Simulation summary

r2SCAN+rVV10 predicts that Cs₂ThI₄Cl₂ in I4/mmm, No. 139 has a magnetic moment of 0.00 μ_B/atom. HSE06 gives Li5Mg2Ge in P4/mmm a crystallographic density Dx of 1.85 g/cc. r2SCAN+rVV10 predicts that TlLuSb₂O₈ in Imm2, No. 44 has a crystallographic density Dx of 8.12 g/cc and a cohesive energy per atom of 4.85 eV/atom. r2SCAN predicts that Hf5C4 in P-3m1 (no spin) has a crystallographic density Dx of 12.54 g/cc, a cohesive energy per atom of 7.90 eV/atom and a DOS(EF) of 0.30 per eV per atom. r2SCAN predicts that Na₇Re₂N₇ in R3, No. 146 (treated as non-magnetic) has a V/N of 19.1 Å^3/atom. r2SCAN gives Cs₂NaSb₃ in C2, No. 5 a magnetic moment of 0.00 μ_B/atom. r2SCAN+U gives monoclinic V₂O₃ an E_f of -2.51 eV/atom. Measurements on V2O3 (rhombohedral, R-3c) find a formation enthalpy of -1219.6 kJ/mol (298 K). HSEsol predicts that NaAl₂SbTe₂ in I4̄m2, No. 119 has a V/N of 32.1 Å^3/atom.